DFT results

r2SCAN+SOC run on V8Mo (I4/mmm), (101) surface, 8.5 Å film finished: density of states within about 0.2 eV of the Fermi level = 1.352 states/eV per atom
HSE06 run on Zn4SSeTe2 (I-4), neutral Te vacancy (site 1 of 2), 32-atom cell, from the pure elements (remark: doubtful: it includes the strain energy of another functional's geometry) finished: defect formation energy = 3.16 eV
PBEsol run on Nb2B (#58) finished: calculated band gap = 0.00 eV
HSE06 run on PbLaCsF6 (#143), neutral F interstitial, supercell of 27 atoms finished: calculated widest gap near the Fermi level = 4.516 eV, calculated gap between filled and empty levels = 1.554 eV, net spin moment of the cell = 1 μB, largest spin moment on one atom = 0.225 μB
LDA run on PtNbHfS6 (#156), neutral Li interstitial defect, supercell of 36 atoms finished: density of states within about 0.4 eV of the Fermi level = 0.283 states/eV per atom
r²SCAN run on Cd3MgSe2Te2 (#156), neutral Mg monovacancy (next to 3 Se and 1 Te), vs. pure elements, 48 atoms/cell finished: defect formation energy = 4.85 eV
optB88-vdW run on (110) Au2Ba3Ge4 surface (#12), film 8.3 angstroms in thickness (remark: doubtful: it includes the strain energy of another functional's geometry) finished: surface energy = 0.74 J/m2
r²SCAN run on Rh3Ir3Sc2B4 (#10), Pt replacing Ir (site 1 of 2), site fraction 1/6 finished: lattice constant a = 5.321 Å, lattice constant b = 3.093 Å, lattice constant c = 9.307 Å, mean distance from the doped site to its 4 nearest neighbours = 2.211 Å, change in volume per atom = 0.448 %
DSH run on Al2O3 (#6), N replacing O (site 8 of 9), site fraction 1/18 (remark: doubtful) finished: calculated widest gap near the Fermi level = 6.181 eV; vs experiment: undoped Al2O3 (phase not stated): band gap = 9.0 eV (approximate)
r2SCAN+rVV10 run on CoAuSn4 (P4/mmm), (101) surface, 11.1 Å film finished: density of states within about 0.2 eV of the Fermi level = 0.464 states/eV per atom
PBEsol run on (001) MnB surface (#63), film 8.8 angstroms in thickness finished: net moment = 0.97 μB/atom
HSE06 run on (100) Mn2LuGe2 surface (#139), film 7.7 angstroms in thickness (remark: doubtful: it includes the strain energy of another functional's geometry) finished: surface energy = 1.49 J/m2